Calculated properties

Cs2Mg2KTlTe4 (space group Cm) was studied in r2SCAN, where its average distance from Tl to its 3 nearest neighbors equals 3.200 Å and its average distance from K to its 3 nearest neighbors equals 3.381 Å. Tl5In3C6 (space group Pm) was studied in r2SCAN, where its average distance from Tl to its 3 nearest neighbors equals 2.387 Å.